crystal  system  theory  remark  ground-state As partial charge from intrinsic atomic orbitals [e]
As-terminated GaAs(001) capped with Al2O3  As atom (bonded to 1 Al at 2.33 Å and 2 Ga at 2.38 to 2.41 Å; 3.8 Å from the defect's centre; 1.1 Å into the GaAs from the interface) at an As dangling bond (backed by two Ga) (charge -1; 0.5 Å into the GaAs from the interface) in a stack  DFT-HSE06  one small model of the interface  -0.34